RPBE//rev-vdW-DF2 gives the reaction CH2CHCH2* → CH2CHCH* + H* on Ni-terminated δ-Ni2Si(100) (axes b < a < c) precovered with 11.5 Si per nm² (1.05 nm² cell) (remark: the barrier may be too high, as the path starts above the reactants' lowest state; the surface itself rearranges) a transition-state energy relative to that on the clean surface, both referenced to the gas phase of -0.12 eV.
optB88-vdW//rev-vdW-DF2 gives the elementary reaction Al(CH3)2Cl* → Al(CH3)Cl* + CH3* on the Al-terminated (001) surface of θ-phase CuAl2 with chlorine preadsorbed at 8.2 atoms/nm² (cell cross-section 1.46 nm^2) (remark: the same calculation in rev-vdW-DF2 missed its lab check on clean surfaces' barriers; the surface itself rearranges; the layer rearranges into a higher form than its reference, and a lower one may exist; only an estimate, as no saddle converged; it binds differently on the clean surface) a transition-state energy relative to that on the clean surface, both referenced to the gas phase of 2.43 eV.